First-principles data

- CHF3* → CF3* + H* on Rh(111): rev-vdW-DF2 (remark: not checked against measurements) reaction energy with each species adsorbed separately -0.27 eV
- the reaction Ni(CH2CHCH2)(Cp)* + H* → Ni(Cp)* + CH3CHCH2* on Ni(111): r2SCAN+rVV10//rev-vdW-DF2 (remark: this method puts whole depositions too far uphill) reaction energy with each species adsorbed separately -1.40 eV
- elementary step CH2CH* → CH2C* + H* on the Si-terminated (210) surface of TiSi (cell with b < c < a): RPBE//rev-vdW-DF2 (remark: not checked against measurements) reaction energy with each species adsorbed separately 0.37 eV
- clean ruthenium (10-10) surface, reaction SiMe3(NMe2) → SiMe3* + NMe2* (SiMe3(NMe2) = (dimethylamino)trimethylsilane), 0.92 nm² periodic slab model: rev-vdW-DF2//r2SCAN+rVV10 (remark: not checked against measurements; its electronic state is in doubt; r2SCAN+rVV10's magnetism here may be an artefact) reaction energy to the adsorbed products, relative to the separated reactants -1.81 eV
- Langmuir–Hinshelwood step cyclo[CCH(O)CHCHCHCH](a) + O(a) → cyclo[CCH(O)CCHCHCH](a) + OH(a) over Mo(111): rev-vdW-DF2 (remark: not checked against measurements) reaction energy with each species adsorbed separately 0.47 eV
- W native oxide, modeled as a-WO3 with 4.1 OH/nm², reaction Hf(MeCp)2Me(OMe) → Hf(MeCp)2(OMe)* + Me* (Hf(MeCp)2Me(OMe) = methoxo(methyl)bis(methylcyclopentadienyl)hafnium), 1.46 nm² periodic slab model: optB88-vdW//r2SCAN+rVV10 (remark: not checked against measurements; one patch of a glass that a learned potential made) reaction energy to the adsorbed products, relative to the separated reactants -2.07 eV
- CH3C(O)CHC(CH2)O detachment on Co/Si-terminated CoSi(100) (Co(CH3C(O)CHC(CH2)O)(acac) → Co(acac) + CH3C(O)CHC(CH2)O, all species adsorbed), acac: acetylacetonate: RPBE//rev-vdW-DF2 (remark: this method puts whole depositions too far uphill) reaction energy with each species adsorbed separately -0.84 eV
- amorphous Si44N62H26 (a model of SiN:H at 20 at.% H concentration), reaction Si-N + HF → Si-F + H-N of one molecule with one Si-N bond, search over bonds of this kind, lowest result: PBE0-D3(BJ) on r2SCAN+rVV10 geometries (remark: the same calculation in r2SCAN+rVV10 missed its lab check on reaction energies; the glass is a bond-switching model) energy change on reaction, starting from the free gas and the gas-free glass (negative when favoured) -1.96 eV
- amorphous Ta2O5 with 4.7 OH per nm², reaction Ru(acac)2(CO)2 → Ru(acac)(CO)2* + acac* (Ru(acac)2(CO)2 = bis(acetylacetonato)dicarbonylruthenium), 1.27 nm² cell: optB88-vdW//r2SCAN+rVV10 (remark: not checked against measurements; one patch of a glass that a learned potential made; the slab has a lower form) energy change from isolated reactants to adsorbed products, surface annealed -0.55 eV
- adsorbate-free W(110), reaction MoO2Cl2 → MoOCl2* + O* (dissociative adsorption), 1.13 nm² simulation cell: rev-vdW-DF2//r2SCAN+rVV10 (remark: not checked against measurements) energy of reaction, from isolated reactants to product -4.81 eV
- SiF* + H* → HF* + Si* on the silicon-terminated (111) surface of NiSi2: RPBE//rev-vdW-DF2 (remark: not checked against measurements) reaction energy with each species adsorbed separately 0.83 eV
- reaction TaCp(CO)4* → TaCp(CO)3* + CO* on Al-terminated Al3Ta(110): rev-vdW-DF2 (remark: this method puts whole depositions too far uphill) reaction energy with each species adsorbed separately -1.10 eV
- C2H5* → C2H4* + H* on C49 TiSi2(021) (Si-terminated, a < c < b setting): optB88-vdW//rev-vdW-DF2 (remark: not checked against measurements) reaction energy with each species adsorbed separately 0.41 eV
- Cu2O(100) with a bridging OH density of 5.6 nm⁻², as a model of the native oxide on Cu, reaction O-H* + Ru(EtCp)(dmpd) → O-Ru(dmpd)* + EtCpH (Ru(EtCp)(dmpd) = (2,4-dimethylpentadienyl)(ethylcyclopentadienyl)ruthenium), 1.43 nm² periodic slab model: optB88-vdW//r2SCAN+rVV10 (remark: not checked against measurements) reaction energy to the adsorbed products, relative to the separated reactants 0.00 eV, reaction energy to the fully separated products, referenced to the separated reactants 1.26 eV, reaction energy from the separated reactants to the separated products, with the surface annealed 0.93 eV, byproduct desorption energy, E_des 1.26 eV
- amorphous MoO3 with 4.1 × 10¹⁴ OH/cm² (model of Mo native oxide), reaction [C4H9S]* + MoCl5 → Cl* + [C4H9S]MoCl4 at a full inhibitor layer of butanethiol (bound by BuSH + OH* → C4H9S* + H2O; 4.1 per nm²), 1.46 nm² periodic slab model: optB88-vdW//r2SCAN+rVV10 (remark: not checked against measurements; one patch of a glass that a learned potential made) reaction energy to the fully separated products, referenced to the separated reactants -0.12 eV
- the reaction Ti(CH3CH(CH3)O)(NH)* → Ti(CH3CH(CH3)OH)N* on N/Ti-terminated TiN(100): r2SCAN+rVV10//rev-vdW-DF2 (remark: this method puts whole depositions too far uphill) reaction energy with each species adsorbed separately 2.16 eV
- GaN(0001), with three Cl for every four top Ga atoms, etch step *GaCl2 + *N + HF(g) + HF(g) → *GaCl2-F + *N-H + HF(g) (HF splitting its H-F bond over GaCl2 and N, with a second HF as the proton's relay), 1.05 nm² cell: rev-vdW-DF2//r2SCAN+rVV10 (remark: not checked against measurements; other bonds change too; the polar slab has an unscreened field; the product isn't quite the equation's) energy of the separated products relative to the separated reactants 0.79 eV, reaction energy before product desorption, relative to the separated reactants 0.71 eV
- amorphous SiO2 with 4.1 OH per nm², reaction Ru(chd)(CO)3 → Ru(chd)(CO)2* + CO (Ru(chd)(CO)3 = tricarbonyl(1,3-cyclohexadiene)ruthenium) at a full inhibitor layer of (dimethylamino)trimethylsilane (bound by SiMe3(NMe2) + H* → SiC3H9* + C2H7N; 2.8 per nm²), less one molecule per cell,, 1.45 nm² cell: optB88-vdW//r2SCAN+rVV10 (remark: not checked against measurements; a product has no bond to the surface, and might desorb; one patch of a glass that a learned potential made; the slab has a lower form) reaction energy to the adsorbed products, relative to the separated reactants 0.59 eV, reaction energy to the fully separated products, referenced to the separated reactants 0.86 eV
- H-covered Si(001)-2×1, with its top two layers of Ge, reaction H* + H* → H2(g) (recombinative desorption) at neighbouring atoms of two dimers in one row (Ge-H and Ge-H), 2.36 nm² simulation cell: rev-vdW-DF2//r2SCAN+rVV10 (remark: not checked against measurements) reaction energy to the separated products 1.26 eV, ΔE(ads. products), pre-desorption reaction energy 1.38 eV, E_des (product) -0.12 eV
- amorphous SiOCN containing 11 atomic percent hydrogen (modeled as Si40O40N18C10H14), reaction Si-O + NH3 → Si-NH2 + H-O of one molecule with one Si-O bond, for one 1.63 Å bond taken as typical, with O (2-fold coordinated by Si, bond angle 114°) displaced from the attacked Si (coordinated to 1 O, 2 N and 1 C): r2SCAN+rVV10 (remark: this method missed its lab check on reaction energies; the glass is a bond-switching model) energy change on reaction, starting from the free gas and the gas-free glass (negative when favoured) 1.70 eV
- low-k organosilicate glass (SiCOH) with a 1:1 CH3:Si ratio (Si22C22O33H66 supercell), reaction Si-O + HCl → Si-Cl + H-O of one molecule with one Si-O bond, site selected as typical, Si–O distance 1.63 Å, first shell of 3 O and 1 C for the attacked Si and 2 Si for the leaving O, Si–O–Si = 145°: r2SCAN+rVV10 (remark: this method missed its lab check on reaction energies; the glass is a bond-switching model) energy change on reaction, starting from the free gas and the gas-free glass (negative when favoured) 0.08 eV
- Cl atom transfer from adsorbed SiHCl2 to the Si-terminated CoSi2(111) surface, leaving SiHCl*: r2SCAN+rVV10//rev-vdW-DF2 (remark: not checked against measurements) reaction energy with each species adsorbed separately -0.20 eV
- Langmuir–Hinshelwood step cyclo[CH(O)CH2CH2CHCHCH2CH2CH](a) + O(a) → cyclo[CCH(O)CH2CH2CHCHCH2CH2](a) + OH(a) over Ir(111): rev-vdW-DF2 (remark: not checked against measurements) reaction energy with each species adsorbed separately -0.27 eV
- the reaction AlCl* + H* → Al* + HCl* on Al-terminated RuAl(100): optB88-vdW//rev-vdW-DF2 (remark: this method puts whole depositions too far uphill) reaction energy with each species adsorbed separately 1.86 eV
- surface reaction SiCl3* → SiCl2* + Cl* on the Si-terminated MnP-type RhSi(011) surface (axes b < a < c): optB88-vdW//rev-vdW-DF2 (remark: not checked against measurements) reaction energy with each species adsorbed separately -0.64 eV
- dissociation of adsorbed Mo(NH2)(CO)2 into adsorbed Mo(NH)(CO)2 and H on Mo/N-terminated β-Mo2N(001): optB88-vdW//rev-vdW-DF2 (remark: this method puts whole depositions too far uphill; the surface itself rearranges) reaction energy with each species adsorbed separately 0.47 eV
- the reaction Al(CH3)Cl* → AlCl* + CH3* on Cu(111): r2SCAN+rVV10//rev-vdW-DF2 (remark: this method puts whole depositions too far uphill) reaction energy with each species adsorbed separately 0.38 eV
- the reaction AlHI* → AlI* + H* on Al-terminated γ-TiAl(110): RPBE//rev-vdW-DF2 (remark: this method puts whole depositions too far uphill) reaction energy with each species adsorbed separately -0.43 eV
- CH3N(CH)CCH2(ads) → CH3N(CH)CCH(ads) + H(ads) on CoAl(110) with mixed Al/Co termination: r2SCAN+rVV10//rev-vdW-DF2 (remark: not checked against measurements; the slab's lower magnetic state isn't used) reaction energy with each species adsorbed separately -0.79 eV
- amorphous As2Se3 network, reaction As-As + H2O → As-OH + H-As of one molecule with one As-As bond, at one 2.55 Å bond picked as typical, with the attacked As bonded to 2 Se and 1 As, and the leaving As to 2 Se and 1 As at angles of 101° and 103° to the bond: r2SCAN+rVV10 (remark: this method missed its lab check on reaction energies; a learned potential made the glass; the attacked bond doesn't fully break) energy change on reaction, starting from the free gas and the gas-free glass (negative when favoured) 1.10 eV
- HCHO* → CH2* + O* on the Mo/Si-terminated (110) surface of tetragonal MoSi2: r2SCAN+rVV10//rev-vdW-DF2 (remark: not checked against measurements) reaction energy with each species adsorbed separately -0.86 eV
- the reaction HF* → F* + H* on Al/Rh-terminated RhAl(110): rev-vdW-DF2 (remark: not checked against measurements) reaction energy with each species adsorbed separately -1.09 eV